Computed values

Within optB88-vdW//r2SCAN+rVV10, the reaction Ru(PhEt)(Et-chd·H)* + H2 → RuH(PhEt)* + Et-chd·H2 on amorphous HfO2 with 6.7 OH per nm², carrying the product of O-H* + Ru(PhEt)(Et-chd) → O-Ru(PhEt)(Et-chd·H)* (1.19 nm² cell) (remark: not checked against measurements; one patch of a glass that a learned potential made; the precursor's own reaction is doubtful) is found to have a ΔE$_{r}$ for forming the adsorbed products from the non-interacting reactants of 0.69 eV, an energy of the separated products relative to the separated reactants of 1.05 eV and a desorption energy E$_{des}$ of the gas-phase product of 0.35 eV.